Calculated properties

Br5 Cl1 Hf1 Rb2 (I4mm), neutral antisite Br on the Cl sublattice (Br_{Cl}), 36-atom simulation cell / DD-r2SCANH / calculated maximum bandgap in the neighbourhood of the Fermi energy 5.847 eV / calculated HOMO-LUMO gap 5.847 eV
Al1 Ni4, (001)-cut slab, ~7 Å thick / vdW-DF-cx (remark: doubtful: a missing or small moment may come from starting with too little spin, or none) / E_vac − EF 4.57 eV
Ga1 Na1 O2(010) (Pna2_1), d_slab = 3.6 Å / HSE / IP 6.38 eV
Ag2In3Bi (Fmm2), (110) surface, 4.9 Å film / HSE (remark: doubtful) / E_vac − EF 4.32 eV
Cu1 Ir2 Ta1 (I4/mmm) / PET-MAD-S 1.6 (machine-learned potential) (remark: without LO-TO splitting) / maximum zone-center phonon frequency (no LO-TO splitting) 185 cm^-1
Hf2 Mo1 O6 (P-1) / HSE / calculated HOMO-LUMO gap 1.941 eV / highest spin moment of any atom 1.286 μB
AgLiCdSiSe4 (I-4) / HSE / calculated energy band gap 2.13 eV
Al1 As1 Ge1 Sr2 (P2_1/m) / r²SCAN / K0 36 GPa